Task: estimate the DD-PBE0 on HSE06 geometries result for a defect pair of a silicon self-interstitial and antimony at a substitutional site in silicon (charge 0, spin 1/2, about Cs symmetry, nucleus: Si with 4 Si at 2.35 to 2.41 Å, 3.21 Å from the atom with the most spin, mean of 2 alike).
Answer: net spin on the atom (in its Voronoi cell) 0.027 electrons